| formula | symmetry | functional | highest longitudinal-optic (LO) polar mode frequency [1/cm] |
|---|---|---|---|
| monoclinic AgBO2 | C2/m, monoclinic | r2SCAN meta-GGA | 1154 |
| antiferroelectric KCN | - | r2SCAN meta-GGA | 2143 |
| SrMn2(P2O7)2 | P-1 | r2SCAN+U and HSE06 | 1262 |
| triclinic AgTiF6 | P-1, triclinic | r2SCAN and HSE06 | 743 |
| LiFe(PO4)(OH) | P-1 | r2SCAN+U and HSE06 | 3498 |
| CdGaSbSe | R3m | r2SCAN and r2SCAN+rVV10 | 247 |
| CoMn2SiO4 | Cm | r2SCAN+U and HSE06 | 951 |
| rhombohedral Ba3W2O9 | R-3c, rhombohedral | r2SCAN meta-GGA | 854 |
| monoclinic NaBaBO3 | C2/m, monoclinic | r2SCAN meta-GGA | 1312 |
| rhombohedral Ba2BiTaO6 | - | r2SCAN meta-GGA | 641 |
| hexagonal AgCuFe2O4 | P-6m2, hexagonal | r2SCAN+U and HSE06 | 714 |
| orthorhombic Ba6Mn5O16 | Cmce, orthorhombic | r2SCAN+U and HSE06 | 752 |